Simulation summary

PET-OMat-S (machine-learned potential) predicts that the v$_\text{Sn}^{0}$ defect in SnGeTe$_{2}$ [P4/mmm] (32-atom cell, from the pure elements) has a formation energy of 0.53 eV.